Computed values

PbVS₃ (space group Cmc2₁, #36), magnetic moments reversed on every other (001) plane by DFT-r2SCAN -> magnetic moment per atom 0.0 μ_B/atom